Calculated properties

1. cubic diamond (carbon), substitutional barium (BaC), charge +2, 2 unpaired electrons, no free-carrier scattering, 1e20 defects/cm³, 300 K, relaxation-time approximation: r2SCAN + T-matrix and Boltzmann transport (remark: this method missed its lab check on dopants that give free carriers; leaves out scattering by the defect's spin or reorientation) phonon frequency at 50% thermal conductivity accumulation 12 THz, phonon mean-free-path threshold below which 50% of heat conduction occurs 140 nm
2. a single Ir adatom on Ag(100): r2SCAN+rVV10 (remark: this method missed its lab check on metal adatoms; functionals disagree on its spin) energy of adsorption from the free atom (negative for stable adsorption) -3.915 eV
3. monoclinic hafnium(IV) oxide, carbon–yttrium defect pair (CO–YHf), in its lowest form at each charge: HSE (remark: the supercell may bias an open shell's anisotropy; it may have changed its form; not checked against measurements) (+3/+2) charge transition level above the VBM at -2% biaxial strain in the (001) plane 2.623 eV
4. aqueous cleavage of the Si-C bond of Si(OH)F2-CH2SiH3 (a cluster model of SiC or SiCO) by water (helped by ethylenediamine), 3 further explicit waters, etchant at 1 mol/L, an alternative to the lowest path found, associative path: PBE0-D3(BJ)/SMD//B3LYP-D4 (remark: this method missed its lab check) Gibbs free energy of activation ΔG‡ at 25 °C for the greatest climb from the reactants or any previously reached minimum 128.2 kJ mol⁻¹
5. reaction CHCHO* + O* → CHCO* + OH* on the Ir(100) surface: harmonic transition-state theory on RPBE//rev-vdW-DF2 (remark: a much lower path may exist) log₁₀(k_1/s⁻¹), forward step, per site with θ = 1 for each adsorbed reactant, T = 200 °C 3.3, log₁₀(k_1/s⁻¹), forward step, per site with θ = 1 for each adsorbed reactant, T = 300 °C 5.2, log₁₀(k_1/s⁻¹), forward step, per site with θ = 1 for each adsorbed reactant, T = 400 °C 6.5, log10 of the site-normalized backward rate constant in s⁻¹ at unit coverages, 300 °C 0.0
6. silanol-terminated SiO2(101) in the α-cristobalite structure, α_OH = 4.9 OH/nm² (single silanols only), reaction O-H* + O-SiCl3* → (O)2SiCl2* + HCl (later ligand exchange; following O-H* + SiCl4 → O-SiCl3* + HCl; the grafted Si is bonded to one O of the surface), 1.63 nm² cell: r2SCAN+rVV10 (remark: this method missed its lab check on barriers) energy barrier 1.43 eV, reverse activation energy from the adsorbed products 1.50 eV
7. W on Si's site near the interface of SiO2 on Si(001) (model 3), 1.4 Å into the amorphous SiO2 from interface 2, at a site bonded to 4 O: r²SCAN (remark: one site in one model; includes a wider rearrangement of the stack; the same calculation in HSE06 missed its lab check) spacing of the (q/q−1) and (q+1/q) charge transition levels, U_eff = ε(q/q−1) − ε(q+1/q), at q = 0 1.52 eV
8. α-aluminum(III) oxide [R-3c], aluminum-site zirconium (ZrAl), net spin 1 μB at charge 0 and 2 μB at charge -1: r²SCAN (remark: from an extrapolated curve; such barriers missed their lab check, and real ones can be far lower) Marcus-theory energy barrier to electron capture, initial charge 0 0.06 eV
9. single interstitial Zr atom in a-HfO2, charge +1, Fermi level at mid-gap, mean over cells' lowest sites: HSE06 on r2SCAN geometries (remark: not checked against measurements; a learned potential made the glass; charge or spin leaves the guest in some cells) E_sol (ref. free Zr atom) -6.25 eV
10. antipolar orthorhombic (Pbca) Hf0.5Zr0.5O2 with Ca on 6.25% of the cation sites and compensating vacancies on 3.12% of the O sites, clamped to the polar phase's (001) plane at +2% biaxial strain, in its own lowest orientation, one quasi-random Hf15Zr15Ca2O62 cell: HSE06 on r2SCAN+rVV10 geometries (remark: not checked against measurements) theoretical energy band gap (counting any defect levels) 5.33 eV
11. bare β-Si3N4(0001), C atom (bonded to H, 2 C and Ru; one of 6 alike) of intact adsorbed Ru(EtCp)2, coverage 0.67 per nm²: r2SCAN ΔSCF on r2SCAN+rVV10 geometries (remark: not checked against measurements; the surface is metastable, as it has a lower form; partly dissociated, with a bond stretched by over 18%) core-level C 1s binding-energy shift (relative to C bonded to H, 2 C and Ru in gaseous Ru(EtCp)2, a mean over 6 such atoms) 0.38 eV, initial-state part of the C 1s shift (relative to C bonded to H, 2 C and Ru in gaseous Ru(EtCp)2, a mean over 6 such atoms) 1.75 eV, final-state (screening) part of the C 1s shift (relative to C bonded to H, 2 C and Ru in gaseous Ru(EtCp)2, a mean over 6 such atoms) -1.37 eV
12. perovskite BaZrO3 with 2 Ga substituting for Zr and 1 O vacancy per 8 formula units, lowest arrangement found, stress-free, space group Amm2, pseudocubic axes a ≤ b ≤ c, single domain at 0 K and fixed strain: DFT-LDA (remark: the same calculation in r2SCAN+rVV10 missed its lab check) orientationally averaged static dielectric constant 37.8, ε_a(0) 34.0, static permittivity ε_b 34.0, ε_c(0) 45.6